Simulation summary

* 2H-WS2, W vacancy paired with Ta at the W position (V_W–Ta_W), 2H polytype, experimental lattice constants, charge state -1: r2SCAN (remark: such values missed their lab check, which had only other elements) mean S 2p BE shift vs. defect-free bulk in the initial-state approximation (2 atoms 3.7 Å from the defect centre, higher-valued of 2 groups at this distance) -0.66 eV, mean W 4f BE shift vs. defect-free bulk in the initial-state approximation (2 atoms 4.2 Å from the defect centre, lower-valued of 2 groups at this distance) -0.42 eV, mean W 4f BE shift vs. defect-free bulk in the initial-state approximation (2 atoms 4.2 Å from the defect centre, higher-valued of 2 groups at this distance) -0.10 eV, initial-state W 4f core-level shift ΔE_B with respect to the perfect crystal for the atom at 4.7 Å from the defect centre -0.11 eV